Sc dissolved in orthorhombic TiSi2 (Cmcm, No. 63) (rich limits from the elemental reference phases or the onset of spontaneous vacancy formation, neglecting secondary compound phases) was studied in PBEsol on r²SCAN geometries (remark: the same calculation in r2SCAN missed its lab check; this route is in doubt), where its equilibrium activation energy for diffusion by the Ti vacancy mechanism, relative to its most stable site (Ti-rich limit) equals 8.36 eV and its Si-rich equilibrium activation enthalpy of diffusion via V_Ti, with its most stable site as the zero of energy equals 5.95 eV.